DFT results

the gas-phase oxygen transfer Rh(acac) + N2O → RhO(acac) + N2, acac: acetylacetonate / ωB97X-D3(BJ) / N-O distance (reacting bond in the second reactant): 1.18 Å / N-O Mayer bond order (reacting bond in the second reactant): 1.74 / Hirshfeld charge on the N at the reaction site in the second reactant: 0.22 e